- FeIr6Ga (P4/mmm): r²SCAN CIELAB lightness L* 88, a* (CIELAB colour) -1, colour coordinate b* 1, CIELAB chroma 2
- Nb3V2W2 (C2/m): r²SCAN compression modulus 211 GPa
- K3TmV2O8 (P-3m1): r²SCAN E_form -2.83 eV atom⁻¹
- TiBr2F (Immm): r²SCAN+U+rVV10 shifted to the HSE06 gap theoretical absorption threshold measured from the band-gap energy 0.95 eV, direct absorption edge (α = 10 μm⁻¹) 3.84 eV, α_direct at λ = 589 nm 0.00 per μm, ideal solar cell efficiency for a 0.5 μm thick absorber with direct absorption only 2.2 %
- BaSr2Pt2 (P4/mbm): r²SCAN mean net atomic charge of Ba from Bader analysis 0.69 e, mean net atomic charge of Sr from Bader analysis 1.29 e, mean net atomic charge of Pt from Bader analysis -1.63 e
- CaYAl (P63/mmc): r²SCAN compression modulus 45 GPa
- La3VN5 (I4/mcm): r²SCAN theoretical band gap 0.00 eV
- Ca2W3O8 (Cm): r²SCAN+U E_form -2.43 eV atom⁻¹
- HoPSe4 (P-1): r²SCAN+rVV10 Vzz at the P nucleus -1.55 ×10²¹ V/m², ηQ(P) 0.42
- C16H12F3NO4S (P-1): r²SCAN+rVV10 mean net atomic charge of C from Bader analysis 0.28 e, mean net atomic charge of H from Bader analysis 0.08 e, mean net atomic charge of O from Bader analysis -1.27 e, mean net atomic charge of N from Bader analysis -1.33 e, mean net atomic charge of S from Bader analysis 3.00 e, mean net atomic charge of F from Bader analysis -0.68 e
- C16H10F8I2O3S (P-1): r²SCAN+rVV10 theoretical band gap 3.33 eV
- Cs4NaPu3O12 (I4/m): r²SCAN+U 2p orbital population per O atom (occupied states) 4.6, mean energy of the filled oxygen 2p states measured from the valence band edge -2.32 eV
- Rh5Ir (Amm2): r²SCAN imaginary part of the dielectric constant due to interband transitions at 3 eV 21, imaginary part of the dielectric constant due to interband transitions at 5 eV 5.3
- MgVP2O7 (P-1): r²SCAN+U shortest P–O bond length 1.52 Å, shortest Mg–O bond length 2.06 Å, shortest V–O bond length 2.10 Å
- Cu3HfSe4 (P-43m): r²SCAN mean net atomic charge of Cu from Bader analysis 0.35 e, mean net atomic charge of Hf from Bader analysis 1.84 e, mean net atomic charge of Se from Bader analysis -0.72 e
- CsV2O4(IO3)3 (Ima2): r²SCAN Vzz at the Cs nucleus 5.28 ×10²¹ V/m², ηQ(Cs) 0.19, magnitude of e²qQ/h at the Cs site 0.438 MHz, highest Cs NQR frequency 0.094 MHz, Vzz at the V nucleus 7.10 ×10²¹ V/m², ηQ(V) 0.92